Simulation summary

Compound & Space group & Case & Theory & Result \\
\hline
potassium niobium ruthenium oxide K2NbRuO6 & No. 225 & - & HSE06 & density of states within about 0.4 eV of the Fermi level 0.443 states/eV per atom \\
magnesium niobium nitride Mg2NbN3 & No. 15 & - & PBEsol & elastic Debye temperature 597.2 K \\
In5Ga2AsSb6 & Cm & - & vdW-DF3-opt1 & energy of formation -0.10 eV per atom \\
lutetium platinum arsenide LuPtAs & No. 194 & Ni substitutional on Pt, 1/12 substitution & r²SCAN & density of states within about 0.4 eV of the Fermi level 0.247 states/eV per atom \\